Q: What does DFT-r2SCAN give for an O atom (bonded to 3 In and 1 Zn; 3.01 Å from the defect) at interstitial H (charge -1; as a hydroxyl; nearest metals In at 2.2 Å, In at 2.5 Å, Zn at 2.5 Å, In at 2.9 Å and Zn at 3.2 Å) in amorphous indium-zinc oxide (2:1 In:Zn) (remark: such values missed their lab check; a learned potential made the glass; it may ionize in a larger cell; metals trap two of the electrons, and in HSE06 such forms are almost never as stable as charge +1)?
A: The ¹⁷O quadrupole coupling C_Q (eQV_zz/h) is 1.78 MHz and the quadrupolar asymmetry parameter ηQ is 0.29.

Task: estimate the HISS result for a missing nitrogen atom with 2 added fluorine atoms near the interface of Si3N4 with the polar faces of Al0.25Ga0.75N (Al0.25Ga0.75N side of interface 1 with Si3N4 (Al0.25Ga0.75N(0001), metal polarity), distance 1.4 Å) (remark: one site in one model; not checked against measurements).
Answer: passivation reaction energy relative to F2 molecules, with the Fermi level at Al0.25Ga0.75N midgap (negative if exothermic) -7.68 eV and passivation reaction energy (negative if exothermic) from 2 HF, releasing H2 (Fermi level at mid-gap of Al0.25Ga0.75N) -1.60 eV